Relaxed structures from a DFT study of B substituting for Si at the Σ3 (111)[1-10] symmetric tilt grain boundary in fluorite NiSi2

They can include metastable forms and reference structures, such as a clean host or a free molecule. Learned potentials proposed many of the starting structures, and made any amorphous part.

A slab (BNi70Si139), relaxed in r2SCAN with the first 14 atoms held:
210
Lattice="9.5214 -3.2983 0 7.6171 6.5966 0 0 0 43.03" pbc="T T F"
Si 1.901 0.006 20.323
Si 5.709 0.006 20.323
Si 9.518 0.006 20.323
Si 13.326 0.006 20.323
Si 7.613 3.304 20.323
Si 11.422 3.304 20.323
Si 15.231 3.304 20.323
Si 1.901 0.006 22.709
Si 5.709 0.006 22.709
Si 9.518 0.006 22.709
Si 13.326 0.006 22.709
Si 7.613 3.304 22.709
Si 11.422 3.304 22.709
Si 15.231 3.304 22.709
Si 1.919 0.014 6.49
Si 5.727 0.014 6.491
Si 9.536 0.014 6.49
Si 13.344 0.014 6.49
Si 7.631 3.313 6.491
Si 11.44 3.313 6.49
Si 15.248 3.313 6.49
Ni 9.534 -2.183 7.197
Ni 3.821 1.115 7.198
Ni 7.63 1.115 7.198
Ni 11.439 1.115 7.197
Ni 5.726 4.413 7.198
Ni 9.534 4.413 7.198
Ni 13.343 4.413 7.198
Si 3.822 -1.083 7.889
Si 7.63 -1.083 7.889
Si 11.439 -1.083 7.889
Si 5.726 2.215 7.889
Si 9.535 2.215 7.889
Si 13.343 2.215 7.889
Si 7.63 5.513 7.889
Si 9.532 -2.187 9.478
Si 3.819 1.111 9.478
Si 7.628 1.111 9.478
Si 11.437 1.111 9.478
Si 5.724 4.409 9.478
Si 9.532 4.41 9.478
Si 13.341 4.409 9.478
Ni 3.819 -1.088 10.26
Ni 7.628 -1.088 10.26
Ni 11.436 -1.088 10.26
Ni 5.723 2.21 10.26
Ni 9.532 2.21 10.26
Ni 13.34 2.21 10.26
Ni 7.628 5.509 10.26
Si 1.914 0.011 11.03
Si 5.722 0.011 11.03
Si 9.531 0.011 11.03
Si 13.339 0.011 11.03
Si 7.627 3.31 11.03
Si 11.435 3.31 11.03
Si 15.244 3.31 11.03
Si 3.813 -1.09 12.583
Si 7.621 -1.09 12.583
Si 11.43 -1.09 12.583
Si 5.717 2.208 12.583
Si 9.525 2.208 12.583
Si 13.334 2.208 12.583
Si 7.621 5.506 12.583
Ni 1.909 0.01 13.361
Ni 5.717 0.01 13.362
Ni 9.525 0.01 13.362
Ni 13.334 0.01 13.362
Ni 7.621 3.308 13.362
Ni 11.43 3.308 13.362
Ni 15.238 3.308 13.362
Si 9.525 -2.189 14.132
Si 3.812 1.11 14.132
Si 7.621 1.11 14.132
Si 11.429 1.11 14.132
Si 5.716 4.408 14.132
Si 9.525 4.408 14.132
Si 13.333 4.408 14.132
Si 1.902 0.007 15.706
Si 5.711 0.007 15.706
Si 9.519 0.007 15.706
Si 13.328 0.007 15.706
Si 7.615 3.306 15.706
Si 11.424 3.305 15.706
Si 15.232 3.306 15.706
Ni 9.519 -2.191 16.435
Ni 3.806 1.107 16.435
Ni 7.614 1.107 16.435
Ni 11.423 1.107 16.435
Ni 5.71 4.405 16.435
Ni 9.519 4.405 16.435
Ni 13.327 4.405 16.434
Si 3.806 -1.091 17.224
Si 7.615 -1.091 17.224
Si 11.423 -1.091 17.224
Si 5.71 2.207 17.224
Si 9.519 2.207 17.224
Si 13.328 2.207 17.224
Si 7.615 5.505 17.224
Si 9.518 -2.196 18.884
Si 3.805 1.103 18.884
Si 7.614 1.102 18.885
Si 11.422 1.103 18.884
Si 5.709 4.401 18.885
Si 9.518 4.401 18.885
Si 13.327 4.401 18.884
Ni 3.806 -1.096 19.449
Ni 7.614 -1.096 19.45
Ni 11.423 -1.096 19.45
Ni 5.71 2.202 19.449
Ni 9.518 2.203 19.45
Ni 13.327 2.203 19.449
Ni 7.614 5.501 19.45
Ni 3.806 -1.095 23.585
Ni 7.614 -1.096 23.585
Ni 11.423 -1.095 23.585
Ni 5.708 2.203 23.582
Ni 9.518 2.201 23.581
Ni 13.327 2.203 23.585
Ni 7.615 5.502 23.582
Si 9.518 -2.195 24.148
Si 3.805 1.103 24.148
Si 7.612 1.103 24.145
Si 11.422 1.103 24.148
Si 5.71 4.402 24.146
Si 9.518 4.4 24.145
Si 13.327 4.401 24.151
Si 3.805 -1.091 25.81
Si 7.611 -1.089 25.81
Si 11.421 -1.089 25.809
Si 5.704 2.212 25.807
Si 9.516 2.204 25.807
Si 13.326 2.21 25.81
Si 7.617 5.509 25.807
Ni 9.516 -2.188 26.601
Ni 3.803 1.108 26.601
Ni 7.605 1.112 26.594
Ni 11.422 1.109 26.601
Ni 5.713 4.412 26.594
Ni 9.517 4.4 26.593
Ni 13.325 4.407 26.606
Si 1.899 0.003 27.318
Si 5.707 0.01 27.33
Si 9.512 0.014 27.318
Si 13.331 0.012 27.318
Si 7.613 3.308 27.327
Si 11.421 3.307 27.33
Si 15.23 3.309 27.33
Si 9.522 -2.182 28.903
Si 3.804 1.113 28.903
Si 7.607 1.116 28.898
Si 11.427 1.111 28.903
Si 5.719 4.418 28.899
Si 9.523 4.402 28.898
Si 13.329 4.411 28.91
Ni 1.902 -0.001 29.655
Ni 5.707 0.014 29.677
Ni 9.509 0.023 29.655
Ni 13.343 0.019 29.655
Ni 7.617 3.312 29.675
Ni 11.428 3.308 29.677
Ni 15.237 3.317 29.677
Si 11.425 -1.087 30.4
Si 3.804 -1.09 30.454
Si 7.616 -1.081 30.454
Si 5.712 2.211 30.456
Si 9.522 2.211 30.456
Si 13.335 2.21 30.454
Si 7.617 5.511 30.456
Si 1.905 0.021 32.001
Si 5.701 0.02 32.017
Si 9.53 0.015 32.001
Si 13.329 0.011 32.002
Si 7.62 3.314 32.011
Si 11.433 3.298 32.017
Si 15.249 3.325 32.017
Ni 11.429 -1.084 32.658
Ni 3.809 -1.09 32.768
Ni 7.618 -1.077 32.769
Ni 5.72 2.208 32.774
Ni 9.528 2.22 32.774
Ni 13.341 2.214 32.769
Ni 7.614 5.513 32.774
Si 5.711 4.408 33.55
Si 13.334 4.413 33.537
Si 9.576 -2.15 33.568
Si 3.758 1.143 33.568
Si 7.628 1.113 33.551
Si 11.432 1.054 33.568
Si 9.523 4.421 33.55
Si 3.812 -1.058 35.133
Si 7.64 -1.091 35.133
Si 5.699 2.212 35.137
Si 9.54 2.205 35.136
Si 13.316 2.209 35.133
Si 7.625 5.537 35.136
Ni 11.426 1.044 35.85
Ni 7.619 1.112 35.83
Ni 5.712 4.422 35.829
Ni 9.531 4.418 35.829
Ni 13.333 4.417 35.812
Ni 9.592 -2.145 35.85
B 11.431 -1.077 35.905
Ni 3.748 1.159 35.85
Si 1.911 0.038 36.502
Si 5.696 0.027 36.529
Si 9.543 0.006 36.501
Si 13.315 0.01 36.503
Si 7.622 3.316 36.528
Si 11.433 3.294 36.529
Si 15.258 3.331 36.529
